HSE06 on r2SCAN geometries run on amorphous InGaZnO₄, O atom (bonded to 1 Ga and 2 Zn; to 1 In, 1 Ga and 1 Zn without the defect; 1.90 Å from the defect) at interstitial H (charge -1; as a hydroxyl; nearest metals Ga at 2.4 Å, Zn at 2.6 Å, In at 2.8 Å, Ga at 3.1 Å and Zn at 3.3 Å) (remark: such values missed their lab check; a learned potential made the glass; metals trap two of the electrons, and in HSE06 such forms are almost never as stable as charge +1; includes a lasting rearrangement of the glass) finished: C_Q (e²qQ/h) of ¹⁷O = 4.03 MHz